formula, space group, case, method, remark, result
DySb, Fm-3m, holes, HSE06, -, thermopower S with 1e+18 carriers/cm³ at room temperature -4 uV/K; thermopower S with 1e+19 carriers/cm³ at room temperature -4 uV/K; thermopower S with 1e+20 carriers/cm³ at room temperature -4 uV/K; thermopower S with 1e+21 carriers/cm³ at room temperature 4 uV/K
Ag2CdSnS4, Pmn21, electrons, r²SCAN + SOC, "The undoped crystal's own electrons and holes change the coefficient by 10 μV/K or more up to 10¹⁸ per cm³ at 900 K, and the second set's often at heavier doping and lower temperature too. Those values hang on the gap, and on giving electrons and holes the same relaxation time. r2SCAN usually makes a gap too narrow. HSE06 gives these bands a gap of 1.41 eV", largest ratio of power factor to scattering time at room temperature 1.5 ×10¹⁰ W/(m K² s); largest ratio of power factor to scattering time at 600 K 4.0 ×10¹⁰ W/(m K² s); largest ratio of power factor to scattering time at 900 K 7.2 ×10¹⁰ W/(m K² s)
monoclinic CoGeS, "P21/c, no. 14", -, r2SCAN, -, enthalpy of formation -0.36 eV atom⁻¹
monoclinic LuRuO4, "P21/c, no. 14", -, r²SCAN and HSE06, -, static k value 29.7